Calculated properties

Task: estimate the DFT (PBEsol) result for In₂Pt₃Te₂ in R3̄m, #166 (remark: without LO-TO splitting).
Answer: top zone-centre optical mode 211 cm⁻¹

Task: estimate the DFT (PBEsol) result for TaAl in P4/nmm.
Answer: N(E) within ~0.2 eV of E_F 0.645 states/eV per atom, ⟨v_F⟩ 4.685 10⁵ m/s, free-carrier plasma energy averaged over all directions 5.040 eV, Drude ħω_p (ab-plane component) 5.226 eV, c-axis Drude plasma frequency 4.646 eV and orientationally averaged ρλ figure of merit 10.20 10⁻¹⁶ Ω m²

Task: estimate the TM result for BeCu2I4 in I-42m.
Answer: hole effective mass (harmonic mean over directions) 0.652 m₀

Task: estimate the PBEsol+SOC result for NbVFe in Imma (+2.4% biaxial strain in the (010) plane).
Answer: N(E) within ~0.2 eV of E_F 1.270 states/eV per atom, maximum site-projected spin moment 0.938 μ_B and magnitude of the largest atomic orbital magnetic moment 0.039 μ_B